Calculated properties

- AlGa₃N₄ (P3m1), ε_[0001] = -2.25%, uniaxial: HSE06@PBE calculated electronic band gap 3.5 eV; vs expt.: Al0.25Ga0.75N (alloy, amorphous): optical gap = 4.1 eV (film, from transmission cutoff near 300 nm, UV-visible transmission)
- indium suboxide (Pn3̄m): r2SCAN+rVV10 calculated electronic band gap 0.0 eV
- zinc sulfide (P3m1): GLLB-SC calculated electronic band gap 3.7 eV; vs expt.: ZnS (phase not stated): band gap = 3.68 eV (300 K, direct)
- B₄Co₃LaO₁₂ (R32), ε_biax = +2% in the (0001) plane: GGA-PBEsol calculated electronic band gap 0.6 eV
- BiSbSe₂Te, two-dimensional crystal: WC calculated electronic band gap 0.8 eV
- CdIn₂O₆Si (P4/mmm), P = 4 GPa: GGA-PBE calculated electronic band gap 0.0 eV
- γ-stannous fluoride (P4₁2₁2): WC calculated electronic band gap 3.1 eV
- HfN₂Zr (C2/m), +2.4% shear deformation between [100] and [010]: GGA-PBE calculated electronic band gap 0.0 eV
- AlInN₃Sc (I4mm), +1.5% biaxial strain parallel to (001), zero out-of-plane strain: GGA-PBEsol calculated electronic band gap 0.9 eV
- PbS₂Sn, two-dimensional crystal: HSE06@PBE calculated electronic band gap 1.9 eV
- HfNbO₈TiZr (I4̄), ε_biax = +3.6% in the (001) plane: GGA-PBE calculated electronic band gap 0.0 eV
- CsMn2P2 (I4/mmm): BLYP calculated electronic band gap 0.0 eV
- GeSi2O6 (C2): GW (G0W0@PBE) calculated electronic band gap 7.8 eV
- Co₅Y (P6/mmm), ε_biax = -1% in the (0001) plane: GGA-PBEsol calculated electronic band gap 0.0 eV
- ε-bismuth oxide (Pccn): PBE+D3(BJ) calculated electronic band gap 2.3 eV; vs expt.: Bi2O3 (phase not stated): band gap = 2.8 eV (n-type electrode)
- antimony trioxide (P3̄m1): HSE06@PBE calculated electronic band gap 1.3 eV; vs expt.: Sb2O3 (phase not stated): band gap = 4.2 eV